When MgCd<sub>2</sub>SSe<sub>2</sub> (space group Imm2, #44) is calculated with DFT-PBEsol, the θ<sub>D</sub>^el is 209.2 K.